{"compound": "WNi2Si2 (tungsten nickel silicide)", "space_group": "I4/mmm", "method": "WC", "average volume per atom [Å³/atom]": 12.4}
{"compound": "dihafnium selenide", "space_group": "P63/mmc", "method": "PBEsol", "average volume per atom [Å³/atom]": 20.3}
{"compound": "intermetallic Y2HfScZn12", "space_group": "P-6m2", "method": "PBEsol", "average volume per atom [Å³/atom]": 16.6}
{"compound": "Pb2HfNbO6 (lead hafnium niobium oxide)", "space_group": "P4/mmm", "method": "MACE-MPA-0 (machine-learned potential)", "average volume per atom [Å³/atom]": 14.1}